When Cu₃InO₂ (R3̄m, #166) (10 GPa) is calculated with r2SCAN, the c-axis resistivity–mean free path product is 82.20 10⁻¹⁶ Ω m².
We ran r2SCAN on In₃Sc₂Sr (P4/mmm, #123) (at the lattice parameters of CaSc₂In₃) and found that its c-axis resistivity–mean free path product is 43.58 10⁻¹⁶ Ω m².
We ran r2SCAN on MoW₅ (P4/mmm, #123) and found that its c-axis resistivity–mean free path product is 8.776 10⁻¹⁶ Ω m².
We ran PBEsol on MoB₂ (I4₁/amd, #141) (at the lattice parameters of TaB₂) and found that its c-axis resistivity–mean free path product is 10.42 10⁻¹⁶ Ω m².
We ran r2SCAN on Al₂CuTi₃ (P3m1, #156) and found that its c-axis resistivity–mean free path product is 48.20 10⁻¹⁶ Ω m².
We ran r2SCAN on GaZnNi (P4₂/mmc, #131) and found that its c-axis resistivity–mean free path product is 12.45 10⁻¹⁶ Ω m².
When Pd₂BaSi (R3̄m, #166) is calculated with r2SCAN, the c-axis resistivity–mean free path product is 75.94 10⁻¹⁶ Ω m².
We ran PBEsol on In₂NAs (P3m1, #156) (remark: doubtful: two programs disagree under PBEsol) and found that its c-axis resistivity–mean free path product is 78.50 10⁻¹⁶ Ω m².
When rhombohedral Ni₃S₂ is calculated with r2SCAN, the c-axis resistivity–mean free path product is 17.67 10⁻¹⁶ Ω m².
We ran PBEsol on Sn₂Cu₂Ag (P6̄m2, #187) (at the lattice parameters of PdCu₂Sn₂) and found that its c-axis resistivity–mean free path product is 12.23 10⁻¹⁶ Ω m².
We ran r2SCAN on Mo₂Nb₃ (I4/mmm, #139) and found that its c-axis resistivity–mean free path product is 8.972 10⁻¹⁶ Ω m².
We ran r2SCAN on Ti2PtN (R-3m) and found that its c-axis resistivity–mean free path product is 38.58 10⁻¹⁶ Ω m².
When AlGa₂Pt₂ (P3̄m1, #164) is calculated with r2SCAN, the c-axis resistivity–mean free path product is 23.23 10⁻¹⁶ Ω m².
We ran r2SCAN on ZnPd₂Ta (P4/mmm, #123) and found that its c-axis resistivity–mean free path product is 10.77 10⁻¹⁶ Ω m².
We ran PBEsol on Ti2Ga (P-62m) and found that its c-axis resistivity–mean free path product is 19.61 10⁻¹⁶ Ω m².
We ran r2SCAN on Zn₃IrBa (I4mm, #107) and found that its c-axis resistivity–mean free path product is 27.26 10⁻¹⁶ Ω m².
When La2AuO2 (I4/mmm) (on the lattice of Y2AuO2) is calculated with PBEsol, the c-axis resistivity–mean free path product is 324.6 10⁻¹⁶ Ω m².
We ran PBEsol on ordered Pd₂Ge₀.₅Si₀.₅ (P4mm, #99) (at the lattice parameters of Ni₄GeSi) and found that its c-axis resistivity–mean free path product is 36.49 10⁻¹⁶ Ω m².
We ran r2SCAN on CuCaSiGe₂ (I4mm, #107) and found that its c-axis resistivity–mean free path product is 61.25 10⁻¹⁶ Ω m².
We ran r2SCAN on Zn₄NiLu (P6̄m2, #187) and found that its c-axis resistivity–mean free path product is 10.41 10⁻¹⁶ Ω m².
When Al₂C (P3̄m1, #164) is calculated with PBEsol, the c-axis resistivity–mean free path product is 15.81 10⁻¹⁶ Ω m².
When NbTaHf₂Ge₂ (P4̄m2, #115) is calculated with r2SCAN, the c-axis resistivity–mean free path product is 29.01 10⁻¹⁶ Ω m².
When Cu₅Au (P4/mmm, #123) is calculated with r2SCAN, the c-axis resistivity–mean free path product is 8.195 10⁻¹⁶ Ω m².
We ran PBEsol on Al₃NiCoRu (P4mm, #99) and found that its c-axis resistivity–mean free path product is 25.93 10⁻¹⁶ Ω m², its Poisson's ratio νH in the Hill approximation is 0.259, its longitudinal sound speed in the polycrystalline material is 7.036 km/s, its transverse elastic wave velocity in the polycrystal is 4.016 km/s and its elastic Debye temperature θD is 578.4 K.